DFT results

crystal, space group, functional, volume per atom [A^3/atom]
BaFe2HfO6, "R32, No. 155", PBEsol, 11.1